| Compound | Symmetry | Case | Functional | DOS within ~0.4 eV of EF [states/eV per atom] |
|---|---|---|---|---|
| Ti5C3Si2 | C2/m | - | HSE06 | 0.274 |
| VCo4Al5 | P4/mmm | neutral Co vacancy (site 2 of 2), 40-atom cell | r2SCAN | 0.453 |